First-principles data

With r²SCAN, we obtain for scheelite-type barium molybdate(VI) (remark: doubtful) a hole mass (harmonic mean over directions) of 3.060 m_e.

With GGA-PBEsol, we obtain for YAuSn in No. 186 (remark: doubtful) a resistivity from phonons at 300 K (in the basal plane) of 34.32 μΩ cm, a resistivity from phonons at 300 K (along c) of 95.61 μΩ cm, an electron-phonon coupling constant λ of 0.112 and an electrons' mean free path at 300 K of 28.11 nm.

With HSE06@PBE, we obtain for In₂AlPSb₂ in No. 119 a calculated band gap of 0.8 eV.

With PET-OMat-S+D3(BJ) (machine-learned potential), we obtain for ScAuSi in No. 216 a mean lattice thermal conductivity at 300 K of 11.07 W/(m K) and a mean lattice thermal conductivity at 300 K with a single isotope of each element of 11.15 W/(m K).